Calculated properties

Calculations on the CH3CH adsorbate on Mo(111) with rev-vdW-DF2 yield a nearest surface Mo distance from adsorbate C of 2.14 Å, a longest C-H bond length in the adsorbate of 1.11 Å and a C–C bond distance in the adsorbate of 1.53 Å.